Simulation summary

La3Sc5O12 in Pm, O vacancy / r2SCAN, against HSE06's band edges / EC − ED of the O vacancy: 1.65 eV / energy of the defect's acceptor level (E_VBM = 0): 4.88 eV / ionization energy of the deepest defect level, measured from the nearer band edge: 2.39 eV
LaTa3O9 in Pnma, O vacancy / r2SCAN, against HSE06's band edges / EC − ED of the O vacancy: 0.68 eV / ionization energy of the deepest defect level, measured from the nearer band edge: 0.68 eV
BaAl2O(BO3)2 in R32, O vacancy / r2SCAN, against HSE06's band edges / EC − ED of the O vacancy: 3.86 eV / ionization energy of the deepest defect level, measured from the nearer band edge: 2.52 eV
BaCaZr2O6 in Pmn21, O vacancy / r2SCAN, against HSE06's band edges / EC − ED of the O vacancy: 0.78 eV / ionization energy of the deepest defect level, measured from the nearer band edge: 1.65 eV
lanthanum strontium aluminate in C2/m, point defect V_{O} / r2SCAN, against HSE06's band edges / EC − ED of the O vacancy: 0.87 eV
La5Nd3O12 in P3m1, point defect V_{O} / r2SCAN, against HSE06's band edges (remark: 4f levels left out) / EC − ED of the O vacancy: 0.99 eV
Sc3AlO6 in R-3, point defect V_{O} / r2SCAN, against HSE06's band edges / EC − ED of the O vacancy: 2.04 eV / ionization energy of the deepest defect level, measured from the nearer band edge: 2.80 eV
LiInO2 in I41/amd, O vacancy / r2SCAN, against HSE06's band edges / EC − ED of the O vacancy: 0.83 eV / ionization energy of the deepest defect level, measured from the nearer band edge: 0.83 eV
antifluorite dilithium oxide, point defect V_{O} / r2SCAN, against HSE06's band edges / EC − ED of the O vacancy: 2.86 eV / ionization energy of the deepest defect level, measured from the nearer band edge: 2.86 eV
Y2Zr5O13 in P1, point defect V_{O} / r2SCAN, against HSE06's band edges / EC − ED of the O vacancy: 1.35 eV / ionization energy of the deepest defect level, measured from the nearer band edge: 1.35 eV / energy of the defect's acceptor level (E_VBM = 0): 4.81 eV
Hf3SnO8 in P-1, O vacancy / r2SCAN, against HSE06's band edges / EC − ED of the O vacancy: 2.30 eV / ionization energy of the deepest defect level, measured from the nearer band edge: 2.30 eV
M'-type yttrium orthotantalate, point defect V_{O} / r2SCAN, against HSE06's band edges / EC − ED of the O vacancy: 1.89 eV / energy of the defect's acceptor level (E_VBM = 0): 4.92 eV / ionization energy of the deepest defect level, measured from the nearer band edge: 1.89 eV